Calculated properties

We ran r2SCAN+rVV10//rev-vdW-DF2 on the reaction Ru(CH3)Cp(CO)2* → Ru(CH3)(CO)2* + (Cp)* on Ru(0001) precovered with 7.5 NH per nm² (surface cell area 1.59 nm²) (remark: the same calculation in rev-vdW-DF2 missed its lab check on clean surfaces' barriers; the layer has a lower arrangement that the search missed; DFT didn't follow the whole path; an earlier saddle may be higher; the clean surface's value is doubtful; it binds differently on the clean surface) and found that its ΔEa,app (covered − clean), with gas-phase reference states is 1.57 eV.